First-principles data

[DFT-PBEsol] Y4O3S3 (Pm): mean distance from Y to its nearest neighbour = 2.251 Å